{"compound": "PtTe2", "space_group": "P-3m1", "method": "WC", "density of electronic states g(E) within roughly 0.2 eV on either side of the Fermi level [states/eV per atom]": 0.428, "average Fermi velocity [10⁵ m/s]": 5.777}
{"compound": "Ti₂TaRe₃", "space_group": "P3m1", "method": "DFT-r2SCAN", "density of electronic states g(E) within roughly 0.2 eV on either side of the Fermi level [states/eV per atom]": 0.637, "polarization-averaged intraband plasma energy [eV]": 4.571, "Drude plasma frequency for light polarized in the basal plane [eV]": 4.655, "c-axis unscreened plasma energy [eV]": 4.397, "ρ × λ (directional average) [10⁻¹⁶ Ω m²]": 11.21, "ab-plane ρ × λ [10⁻¹⁶ Ω m²]": 10.87}
{"compound": "LaCuGe₃", "space_group": "I4mm", "method": "BEEF-vdW", "density of electronic states g(E) within roughly 0.2 eV on either side of the Fermi level [states/eV per atom]": 0.365}
{"compound": "Zr₂Si", "space_group": "I4/mcm", "system": "-1.6% biaxial strain in the (001) plane", "method": "SCAN", "density of electronic states g(E) within roughly 0.2 eV on either side of the Fermi level [states/eV per atom]": 0.498}
{"compound": "SrGaN", "space_group": "P4/nmm", "method": "DFT (LDA)", "density of electronic states g(E) within roughly 0.2 eV on either side of the Fermi level [states/eV per atom]": 0.169}
{"compound": "TaWN₂", "space_group": "Cmc2₁", "method": "DFT-PBEsol", "density of electronic states g(E) within roughly 0.2 eV on either side of the Fermi level [states/eV per atom]": 0.416}
{"compound": "ZnAg", "space_group": "I4₁/amd", "method": "r2SCAN+SOC", "density of electronic states g(E) within roughly 0.2 eV on either side of the Fermi level [states/eV per atom]": 0.170, "average Fermi velocity [10⁵ m/s]": 13.43}
{"compound": "Ta₂W₄Mo", "space_group": "R3̄m", "method": "rVV10", "density of electronic states g(E) within roughly 0.2 eV on either side of the Fermi level [states/eV per atom]": 0.400}